DFT (PBE) predicts that a monoclinic Ge2Si(100) slab [C2/m, #12] (12.0 Å film, hydrogen-capped) has a surface energy γ relative to the bulk crystal and gas-phase H2 of 0.258 J m⁻².
DFT (PBEsol) predicts that the (100) surface of In4GaPAs4 [I-4m2] (6.3 Å film) has a mean nearest-neighbour distance of 2.557 Å, a film thickness measured between the outermost atomic centers of 4.825 Å and a shortest interatomic distance d_min of 2.457 Å.
rev-vdW-DF2 gives Si at the B position (Si_B) (site 1 of 2) in trigonal BN [P3m1, #156] (under +1% of biaxial strain in the (0001) plane, 1 in 18) a cell spin magnetic moment of 1 μB and a maximum atom-resolved spin moment of 0.263 μB.
HSE06@PBE gives an orthorhombic MgHf2O5(010) slab [Cmcm, #63] (10.4 Å film) a computed band-gap energy of 5.2 eV.
DFT (PBE) predicts that the (100) surface of Al2O3 [Pbcn] (3.5 Å film) has a mean nearest-neighbour distance of 1.829 Å, a film thickness measured between the outermost atomic centers of 2.233 Å and a shortest interatomic distance d_min of 1.817 Å.
PET-OMAD-S (machine-learned potential) predicts that a tetragonal LaC2(110) slab [I4/mmm, #139] (14.0 Å film) has a surface energy of 0.3 J m⁻².
HSE06@PBE gives a sheet of BiSbS3 [C2/m] (1 layer) an electron affinity χ of 4.6 eV.
r2SCAN meta-GGA gives VW3 [Cmmm] a formation energy from the elements of -0.1 eV per atom.
Experimentally, undoped C (diamond, Fd-3m) has a band gap of 5.4 eV (298 K). DFT (PBE) predicts that O substituting for C in C [Fd-3m] (1 in 54) has a computed largest Eg near the Fermi energy of 1.238 eV and a computed HOMO-LUMO energy gap ΔEHL of 0.895 eV.
PET-OMAD-S (machine-learned potential) predicts that trigonal ordered Mg0.25Cd0.5Zn0.25S [P3m1, #156] (remark: without LO-TO splitting) has a highest-frequency Γ mode without LO–TO splitting of 368 cm-1.
As measured, CdS (F-43m) has a band gap of 2.46 eV (zincblende, 298 K). r²SCAN+D3(BJ)-ATM gives zinc-blende CdS a computed largest Eg near the Fermi energy of 1.569 eV and a computed HOMO-LUMO energy gap ΔEHL of 1.569 eV.
optB88-vdW gives rhombohedral ordered Mg0.125Hg0.375Zn0.5S [R3m, #160] a hole effective mass mh* harmonically averaged over directions of 0.275 m_0.